Simulation summary

Compound, Space group, System, Method, Remark, Computed minimum direct band gap [eV], experiment
stannite Cu2CoSnS4, -, with r2SCAN cell and atomic positions, CAM-B3LYP, -, 4.26, -
Bi2Mo3O12, "P21/c, No. 14", -, rVV10, it relaxed far from the starting structure, 2.68, band gap = 2.88 eV